Simulation summary

Formula	Space group	Case	Theory	Remark	Result
CCCC on Si-terminated MnP-type RhSi(011), axes b < a < c	-	-	RPBE//rev-vdW-DF2	the same calculation in rev-vdW-DF2 missed its lab check	formation energy relative to CH₄(g) and H₂(g) 9.12 eV
surface dissociation step NHNH(ad) → 2 NH(ad) on molybdenum(110)	-	-	rev-vdW-DF2	this method missed its lab check	activation energy (Ea) relative to the adsorbed reactant state 0.22 eV; apparent activation energy relative to the gas-phase reactant -3.49 eV
interstitial H near the interface of Si3N4 on Si(001)	-	1.0 Å into the Si from interface 1, bonded to 1 N at charge +1, bonded to 1 Si at charge -1	hybrid DFT (HSE06)	one site in one model; this method missed its lab check	Hubbard U of the defect level, U_eff, with q = 0 as the middle charge state -0.65 eV
amorphous phase of In-Ga-Zn-O with 2:2:1 cation stoichiometry	-	In atom (bonded to 5 O at 2.11 to 2.18 Å), defect-free, quenched sample 2	r2SCAN with semicore states	such values missed their lab check, which had only other elements; a learned potential made the glass	C_Q(¹¹⁵In) 147 MHz
Σ99 (771)[1-10] symmetric tilt grain boundary in fcc Ir	-	-	DFT (r2SCAN)	this method missed its lab check	γGB 1.354 J m-2; area-normalized excess volume 0.25 Å
a-SiO₂ with an OH site density of 4.1 sites/nm²	-	reaction O-H* + Ru(EtCp)(NC4H4) → O-Ru(EtCp)* + pyrrole (Ru(EtCp)(NC4H4) = (ethylcyclopentadienyl)(pyrrolyl)ruthenium) at a full inhibitor layer of acetic acid (bound by AcOH + OH* → C2H3O2* + H2O; 3.4 per nm²), 1.45 nm² cell	ωB97M-V//r2SCAN+rVV10	not checked against measurements; one patch of a glass that a learned potential made; the separated products may be too high; the slab has a lower form	ΔEr for non-interacting reactants going to non-interacting products 0.96 eV
dissociation of adsorbed MoO(NH₃)Cl₂ into adsorbed MoO(NH₂)Cl₂ and H on Mo/N-terminated β-Mo₂N(001)	-	-	harmonic transition-state theory on optB88-vdW//rev-vdW-DF2	the same calculation in rev-vdW-DF2 missed its lab check on barriers	log10 k_fwd (s⁻¹) at 200 °C 5.2; log10 k_fwd (s⁻¹) at 300 °C 6.4; log10 k_fwd (s⁻¹) at 400 °C 7.2; log10 kb (s⁻¹ per site, unit coverages) at 300 °C -2.6
Si2N2O	Cmc21	vacancy of O next to a vacancy of O, in its lowest form at each charge	DFT (r2SCAN)	not checked against measurements	P_min (q = 0), lowest principal value of the elastic dipole tensor Pij (P > 0 for expansion) -35.2 eV; median of the three elastic dipole tensor eigenvalues for the defect with charge 0 (positive when the crystal tends to expand) -9.1 eV; largest principal value of the elastic dipole tensor in charge state 0 (positive for lattice expansion) -6.1 eV